DFT results

formula; space group; case; method; result
ZrMg2O4; I-42d, no. 122; -; PBEsol; electron effective mass 0.44 m_e
O3-sodium cobalt oxide; -; neutral vacant sodium site, 28 atoms per supercell; PBE; "mean outward shift of the defect site's first shell of neighbours 0.035 Å; largest shift of a host atom 0.103 Å"